At the DFT (r2SCAN) level, antiperovskite SnY3C shows a wavelength (dip in reflectance) of 420 nm and a reflectance (dip in reflectance) of 35 %.